* BaFe2Cu4As2 (P4/mmm): r²SCAN+rVV10 (remark: the magnetic order is undecided) magnetization M 0.00 Bohr magnetons per atom
* WTa5B4 (P4/m, tetragonal): GGA-PBE magnetization M 0.00 Bohr magnetons per atom